4H-SiC, S-on-C substitution complexed with a C vacancy, 4H polytype, charge +2, on the C site with 4 Si at 1.89 Å and the C site with 4 Si at 1.88 to 1.90 Å, atom: S with 4 Si at 2.17 to 2.39 Å, part of the defect
functional: r2SCAN ΔSCF
remark: such values missed their lab check, which had only other elements
S 2p BE shift referenced to the sulfur-on-carbon defect with charge +2: -0.40 eV
initial-state term of ΔE_B(S 2p) (reference: S on the C site, defect charge +2): -0.26 eV
final-state relaxation contribution to the S 2p BE shift (reference: S on the C sublattice at charge +2): -0.14 eV